Calculated properties

C2H2 adsorbed on β-Si3N4(0001) with 6.0 NH2 and 6.0 NH per nm², coverage 0.67 per nm², intact by r²SCAN+rVV10 => substrate deformation energy E_def,sub 0.01 eV, deformation energy of the adsorbate 0.00 eV, adsorbate-slab interaction energy, excluding deformation energies -0.27 eV, nonlocal correlation contribution to the adsorption energy (dispersion) -0.11 eV, zero-point energy change upon adsorption (ΔZPE) 0.02 eV, maximum harmonic frequency of the adsorbate 3486 cm^-1
amorphous ternary oxide containing indium and zinc in a mole ratio of 1 to 1, O atom (bonded to 3 In and 1 Zn; 3.29 Å from the defect) at interstitial H (charge -1; as a hydroxyl; nearest metals Zn at 2.4 Å, Zn at 2.6 Å, Zn at 2.7 Å, Zn at 2.7 Å and Zn at 2.9 Å) by LAK on r²SCAN geometries (remark: such values missed their lab check; a learned potential made the glass; it may ionize in a larger cell; metals trap two of the electrons, and in HSE06 such forms are almost never as stable as charge +1; includes a lasting rearrangement of the glass) => ¹⁷O quadrupole coupling constant (C_Q) 1.97 MHz
oxygen vacancy close to the Si(001)–SiO2 interface in structural model 2, 5.2 Å into the amorphous SiO2 from interface 1, at a site bonded to 2 Si by hybrid DFT (HSE06) (remark: one site in one model; this method missed its lab check) => isotropic Si-29 hyperfine coupling constant of the atom with the largest spin density, charge state +1 -984.4 MHz
methylated amorphous SiO2 (a model of SiOCH), with 2.8 Si-CH3 and 1.4 OH per nm², (benzene)(1,3-cyclohexadiene)ruthenium adsorbed on a full inhibitor layer of (dimethylamino)trimethylsilane (bound by SiMe3(NMe2) + H* → SiC3H9* + C2H7N; 0.7 per nm²), 1.45 nm² cell by r²SCAN+rVV10 (remark: not checked against measurements; one patch of a glass that a learned potential made; the slab may have a lower form) => adsorption energy of the intact molecule, negative when bound -0.63 eV
a regular In-O bond near the interface of amorphous Al2O3 on amorphous In3GaZn2O8, 3.3 Å into the amorphous In3GaZn2O8 from interface 2, total charge 0, reaction: In-O + H2O → In-OH + H-O by r²SCAN + transition-state theory with a kT/h prefactor (remark: one path at one site in one model; an end point may not be fully relaxed; not checked against measurements) => base-10 logarithm of the zero-point-corrected forward rate in s⁻¹ at 125 °C 10.2, base-10 logarithm of the zero-point-corrected forward rate in s⁻¹ at 400 °C 11.5, log10 of the ZPE-corrected reverse rate constant in s⁻¹ at 125 °C 5.7, log10 of the ZPE-corrected reverse rate constant in s⁻¹ at 400 °C 8.9
C [Fd-3m], knocked-on carbon atom, bonded to 4 C, 184-atom cell at 0 K, kicked about 3° off [-1-1-1], 69° from pointing at a bonded neighbour, on a line that passes 0.2 Å from the C atom 4.6 Å ahead by r²SCAN molecular dynamics => max. PKA displacement (E_PKA = 32.6 eV) 2.79 Å, max. PKA displacement (E_PKA = 35.7 eV) 4.19 Å
amorphous ternary oxide containing indium and gallium in a mole ratio of 1 to 1, O atom (bonded to 2 In and 1 Ga; 3.11 Å from the defect) at interstitial H (charge -1; as a hydroxyl; nearest metals In at 2.7 Å, In at 2.7 Å, Ga at 2.9 Å, In at 3.0 Å and In at 3.0 Å) by HSE06 on r²SCAN geometries (remark: such values missed their lab check; a learned potential made the glass; metals trap two of the electrons, and in HSE06 such forms are almost never as stable as charge +1) => ¹⁷O quadrupole coupling constant (C_Q) 5.38 MHz
gaseous W2(O2CCF3)4 in the saturated vapor over solid W2(O2CCF3)4, molecules joined by long bonds, space group P-1, 1 formula unit per primitive cell, hypothetical packing copied from the Mo analogue by r²SCAN-D4//rev-vdW-DF2 (remark: the same calculation in rev-vdW-DF2 missed its lab check on differences between like compounds; melting and decomposition are ignored; this method overstates metal-organics' vapor pressures, on average over tenfold; a very soft mode may overstate the entropy and pressure) => amount fraction at the temperature at which the equilibrium vapour pressure is 1 Torr 1
InGaZnO4 in a low-density amorphous state at 4.75 g/cm³, O atom (bonded to 2 In and 1 Ga; 3.17 Å from the defect) at an O vacancy holding one H (charge +1; as H on metal; the missing O was bonded to 1 In, 2 Ga and 1 Zn; nearest metals Ga at 1.9 Å, Ga at 2.2 Å, In at 2.3 Å, Zn at 2.5 Å and Ga at 3.0 Å) by DFT (r2SCAN) (remark: such values missed their lab check; a learned potential made the glass) => ¹⁷O quadrupole coupling constant (C_Q) 6.34 MHz, quadrupolar asymmetry 0.28
gas-phase reaction AlMe2(NHtBu) → AlMe2(NH2) + Me2C=CH2 by PBE0-D3(BJ) => magnitude of the imaginary vibrational frequency at the first-order saddle point 1176 cm^-1, length of the C-H bond being cleaved at the first-order saddle point 1.676 Å, length of the N-C bond being cleaved at the first-order saddle point 1.575 Å, interatomic distance between nitrogen and hydrogen in the transition state, for the bond that forms 1.150 Å
MgAl2O4 spinel [Fd-3m], boron dopant on an aluminum site by DFT (r2SCAN) (remark: this charge state isn't settled) => nearest-neighbour B–O distance, charge state -2 1.39 Å, off-center distance of the B dopant, charge state -2 1.27 Å
wet-etch step in which HCl in water breaks the Al-O bond of the Al2O3 cluster model Al(OH)2(H2O)-OAl(OH)2(H2O), 3 further explicit waters, etchant at 1 mol/L, its parts already together, a path on which the metal first binds the new group by PBE0-D3(BJ)/SMD//B3LYP-D4 (remark: this method missed its lab check; the change with temperature is unreliable; the metal has fewer neighbors than in many solids, so may react far more easily than its film; the metal may hold too few waters; ωB97M-V's barriers on metals are below measured ones; forms with a further bridge, which can be much lower, were left out) => per-bond log10 TST rate (rate in s⁻¹) for 1 M preassociated etchant at T = 80 °C 4.4
[Ni(C2H8N2)(H2O)4]²⁺(aq) ⇌ [Ni(C2H8N2)(OH)(H2O)3]⁺(aq) + H⁺(aq), ligand, in any protonation state: ethylenediamine by ωB97M-V/SMD//B3LYP-D4 with no outer waters and a literature proton hydration energy (remark: this method missed its lab check; the method's mean absolute error on like measurements is 4.1 log units) => pKa (25 °C) 11.6, standard reaction free energy ΔG° at 25 °C 66.0 kJ/mol
reaction Ir(CH2CHCHCH2)Cp(g) + 5/4 NH3(g) → Ir(s) + 3/4 CpH(g) + CH2CHCHCH2(g) + 5/4 HCN(g) + 3/2 H2(g) by optB88-vdW//rev-vdW-DF2 (remark: this method missed its lab check, putting depositions too far uphill) => ZPE-uncorrected reaction energy (electronic energies only) 1.65 eV, Gibbs free energy change at 200 °C for gaseous reactants and products each at 1 bar -0.45 eV, Gibbs free energy change at 300 °C for gaseous reactants and products each at 1 bar -0.80 eV, Gibbs free energy change at 400 °C for gaseous reactants and products each at 1 bar -1.16 eV
NbAl3 [I4/mmm], (1 0 3) face, outer planes as cut: Al/Al/Nb/Al at depths of 0.0/0.6/1.2/1.7 Å, axes: 3.8 × 3.8 × 8.6 Å by r²SCAN+rVV10//rev-vdW-DF2 (remark: not checked against measurements) => specific surface energy (at mid-range chemical potentials) 2.39 J m⁻²
monoclinic (P21/c) ZrO2 with Ge on 3.12% of the cation sites and uncompensated vacancies on 1.56% of the O sites, stress-free, one quasi-random Zr31GeO63 cell by DFT (r2SCAN) (remark: not checked against measurements) => mean static dielectric constant at fixed strain 20.0, average high-frequency dielectric constant ε∞ 4.89, smallest principal component of the clamped static dielectric tensor 16.8, intermediate principal static dielectric constant (strain-clamped) 20.9, largest principal low-frequency dielectric constant, clamped (fixed strain) 22.3